Simulation summary

compound  space group  case  method  remark  result
wurtzite GaN  -  Cd–Li complex (CdGa–LiGa)  HSE06  the host may rearrange around Cd_Ga–Li_Ga(+1); shallow levels aren't counted  highest thermodynamically stable charge state 1 e
scheelite WCaO<sub>4</sub>  -  native W interstitial (W<sub>i</sub>)  HSE06  -  E(3+/4+) - E<sub>VBM</sub> 2.05 eV; E<sub>CBM</sub> - E(3+/4+) 3.63 eV; E(2+/3+) - E<sub>VBM</sub> 2.33 eV; E<sub>CBM</sub> - E(2+/3+) 3.35 eV; E(+/2+) - E<sub>VBM</sub> 3.49 eV; E<sub>CBM</sub> - E(+/2+) 2.20 eV
zircon-type HfSiO<sub>4</sub>  -  F–Y complex (FO–YHf)  HSE06  -  binding energy of the complex (energy cost of separating the pair) for Fermi energy at the valence band edge 0.33 eV; binding energy of the complex (energy cost of separating the pair) for Fermi energy at mid-gap 0.62 eV; binding energy of the complex (energy cost of separating the pair) for neutral defects 6.53 eV
Au3Sn2Sb2  C2/m  (20-1) surface, ending in half a plane of Au over AuSb  r²SCAN+rVV10  -  surface energy γ 0.70 J m-2
thallium chloride TlCl<sub>2</sub>  I4<sub>1</sub>/a  (0 0 1) face, Cl-terminated, with Tl beneath  r²SCAN+rVV10  -  half the trace of the surface stress tensor (tensile positive) 0.2 N/m
Au<sub>2</sub>O<sub>7</sub>Se<sub>2</sub>  Pba2  O-site vacancy (VO), 2a site at x = 0, y = 0, z = 0.69, in equilibrium with the competing phases the host would decompose into  r²SCAN+rVV10 with HSE06 band edges  -  E<sub>form</sub> at the VBM (q = 0) 0.78 eV; E<sub>form</sub> at the VBM (q = -1) 3.07 eV; E<sub>form</sub> at the VBM (q = -2) 6.11 eV
barium bismuth oxide BaBi<sub>2</sub>O<sub>5</sub>  Cmcm  (0 2 1) face, O-terminated, with O and Bi beneath  r²SCAN  -  half the trace of the surface stress tensor (tensile positive) 0.1 N/m
chromium selenide Cr<sub>5</sub>Se<sub>8</sub>  C2/m  (2 0 -1) face, Se-terminated, with Cr, Se and Se beneath  r²SCAN  -  vertical relaxation of surface selenium (negative towards the centre of the slab) -0.02 angstrom
Zr5GaSn3  P63/mcm  (10-11) surface, ending in half a plane of Zr2Ga over Sn  r²SCAN  -  vertical relaxation of surface gallium (negative towards the centre of the slab) -0.07 angstrom
magnesium nitride Mg<sub>3</sub>N<sub>2</sub>  R-3c  (0001) face, N-terminated, with 3 Mg beneath  r²SCAN  -  vertical relaxation of surface nitrogen (negative towards the centre of the slab) -0.40 angstrom
magnesium mercury selenide MgHg<sub>3</sub>Se<sub>4</sub>  P-43m  F on the Se site (FSe)  HSE06  -  E(0/+) - E<sub>VBM</sub> 0.77 eV; E<sub>CBM</sub> - E(0/+) 0.00 eV
Ag<sub>2</sub>GeO<sub>3</sub>  P2<sub>1</sub>2<sub>1</sub>2<sub>1</sub>  As on the Ge site (AsGe), in equilibrium with the host's decomposition products  r²SCAN with HSE06 band edges  -  ΔH<sub>f</sub> (E<sub>F</sub> = E<sub>VBM</sub> + E<sub>g</sub>/2) 0.50 eV
indium gallium antimonide In<sub>3</sub>GaSb<sub>4</sub>  P-43m  (1 1 0) face, Sb-terminated, with 2 In beneath, from the bulk band edges  r²SCAN+rVV10  -  VBM depth below vacuum 4.66 eV
PdSeO<sub>3</sub>  P2<sub>1</sub>/m  O-site vacancy (VO), 4f site at (0.3, 0.54, 0.29)  r²SCAN+rVV10 with HSE06 band edges  -  number of unpaired electrons (q = 0) 0.00; number of unpaired electrons (q = -1) 1
tantalum carbide Ta<sub>2</sub>C  Pnnm  neutral C-site vacancy (VC), C-rich growth conditions  r²SCAN  -  E<sub>f</sub> 2.95 eV
scandium indium sulfide Sc<sub>3</sub>InS<sub>6</sub>  R3  H interstitial (H<sub>i</sub>)  HSE06  -  E(-/+) - E<sub>VBM</sub> 2.27 eV; E<sub>CBM</sub> - E(-/+) 0.14 eV